Crystal & Space group & System & Functional & Remark & Result \\
\hline
SrMgAu5 & I-4m2 & (100) surface, 10.7 Å film & mBEEF & - & density of electronic states g(E) within roughly 0.2 eV on either side of the Fermi level 0.364 states/eV per atom \\
LaAgCuGe$_2$ & #119 & - & DFT-LDA & - & density of electronic states g(E) within roughly 0.2 eV on either side of the Fermi level 0.263 states/eV per atom \\
Y$_4$CoPd & #15 & (0 0 1) facet, 10.2 Å film & GGA-PBEsol & - & density of electronic states g(E) within roughly 0.2 eV on either side of the Fermi level 1.188 states/eV per atom \\
Au$_6$Sn$_3$Bi & #36 & (0 1 0) facet, 10.8 Å film & HISS & doubtful & density of electronic states g(E) within roughly 0.2 eV on either side of the Fermi level 0.251 states/eV per atom \\
Zr$_2$TiAl$_3$ & #194 & (10-10) facet, 9.3 Å film & HSE06 hybrid DFT & - & density of electronic states g(E) within roughly 0.2 eV on either side of the Fermi level 0.699 states/eV per atom \\
Au2Al & I41/amd & (001) surface, 5.7 Å film & v2-sregTM & - & density of electronic states g(E) within roughly 0.2 eV on either side of the Fermi level 0.407 states/eV per atom \\
NbPdSi & #62 & (1 1 0) facet, 6.5 Å film & HSE06 hybrid DFT & - & density of electronic states g(E) within roughly 0.2 eV on either side of the Fermi level 0.489 states/eV per atom \\
Ba2AuCu & R3m & - & mBEEF & - & density of electronic states g(E) within roughly 0.2 eV on either side of the Fermi level 0.649 states/eV per atom; average Fermi velocity 3.571 10⁵ m/s \\
BaPt$_4$Si$_4$ & - & (100) surface slab, about 13 Å thick (on the ordered crystal's own axes) & mBEEF & - & density of electronic states g(E) within roughly 0.2 eV on either side of the Fermi level 0.316 states/eV per atom \\
IrPt & - & (001) surface slab, about 8 Å thick, with Ni for the outermost Ir & HSE06 hybrid DFT & - & density of electronic states g(E) within roughly 0.2 eV on either side of the Fermi level 0.913 states/eV per atom \\
Sr$_2$Sb$_2$Te & #139 & - & r2SCAN+SOC & doubtful & density of electronic states g(E) within roughly 0.2 eV on either side of the Fermi level 0.107 states/eV per atom \\
V$_2$PdAgS$_4$ & #164 & (11-20) facet, 4.7 Å film & HSE06 hybrid DFT & - & density of electronic states g(E) within roughly 0.2 eV on either side of the Fermi level 0.366 states/eV per atom \\
ZrTaW$_2$C$_4$ & #11 & (0 1 0) facet, 7.8 Å film & HSE12s & - & density of electronic states g(E) within roughly 0.2 eV on either side of the Fermi level 0.308 states/eV per atom \\
SrZrPI & #160 & - & HSE12 & - & density of electronic states g(E) within roughly 0.2 eV on either side of the Fermi level 0.226 states/eV per atom; average Fermi velocity 1.989 10⁵ m/s \\
TiCrAlC & #187 & - & r2SCAN+rVV10 & - & density of electronic states g(E) within roughly 0.2 eV on either side of the Fermi level 0.674 states/eV per atom \\
MoAs & #187 & (11-20) facet, 10.0 Å film & HSE06 hybrid DFT & - & density of electronic states g(E) within roughly 0.2 eV on either side of the Fermi level 0.612 states/eV per atom \\